Calculated properties

Calculations on Al(C2H5)F2 adsorbed on Al-terminated Ni2Al3(10-11) with rev-vdW-DF2 (remark: this method missed its lab check on binding energies) yield a harmonic Gibbs free energy of adsorption at 10 Pa and 200 °C of -0.99 eV, a harmonic Gibbs free energy of adsorption at 10 Pa and 300 °C of -0.72 eV and a harmonic Gibbs free energy of adsorption at 10 Pa and 400 °C of -0.45 eV.
With PBEsol on HSE06 geometries, we obtain for a Mn-on-Ga substitution paired with a P-on-N substitution (Mn_Ga–P_N) in alpha-gallium nitride (charge 0, spin 2, about C3v symmetry, nucleus: P with 1 Mn at 2.24 Å and 3 Ga at 2.24 Å, part of the defect, 2.24 Å from the atom with the most spin) (remark: the isotropic part lacks core polarization; in a test radical the isotropic part was over 25% off the all-electron value) a ³¹P isotropic hyperfine interaction a_iso of -41.6 MHz and a dipolar ³¹P hyperfine coupling T (A∥ = A_iso + 2T) of -11.0 MHz.
With DD-r2SCAN, we obtain for a Mo-on-Sn substitution (Mo_Sn) in cassiterite (tin dioxide) (overall spin moment 1 μB when the defect charge is +1, 2 μB when it is 0) a configuration coordinate displacement ΔQ for the +1/0 transition of 1.13 amu^½ Å and a largest atom displacement on changing charge state, +1/0 of 0.09 Å.
Calculations on a C atom (bonded to 2 H, C and Ga; C-C 1.52 Å, C-Ga 2.00 Å) of intact adsorbed GaEt3 on bare (0001)-oriented cobalt surface (coverage = 1.19/nm2) with r2SCAN+rVV10 (remark: at best metastable, as a reacted form is lower) yield a smallest bond length d(C–H) of 1.09 Å, a longest C–H bond length of 1.10 Å and a z coordinate relative to the highest non-hydrogen atom of the slab without adsorbate of 3.3 Å.